- PTeY2(11-20) surface (space group P63/mmc), t_film = 6.1 Å: DFT (LDA) workfunction 3.69 eV
- Hf2Se3(100) surface (space group P21/m), t_film = 12.7 Å: DFT-PBEsol workfunction 4.24 eV
- Pt3Sn4(001) surface (space group C2/m), t_film = 10.8 Å: mBEEF workfunction 4.71 eV
- AuNb8(110) surface (space group I4/mmm), t_film = 13.7 Å: HISS workfunction 4.53 eV
- ZrMo2Se4Te2, neutral Mo vacancy (next to 3 Se and 3 Te) in a sheet, 27-atom cell: DFT (r2SCAN) (remark: doubtful) workfunction 4.96 eV
- In2PdSr2, thin (001)-oriented layer, ≈11-Å-thick layer with the outermost In substituted by Al, indices in the ordered crystal's lattice basis: DFT (r2SCAN) workfunction 2.88 eV
- Cr2WMoN4 (space group P-6m2), (11-20) surface, 5.6 Å film: hybrid DFT (HSE06) (remark: doubtful: the cells may be in different spin or electronic states, so their differences needn't come from the stated change) workfunction 4.40 eV
- Bi2PdY6(10-10) surface (space group P-62m), t_film = 7.2 Å: DFT-PBEsol workfunction 3.18 eV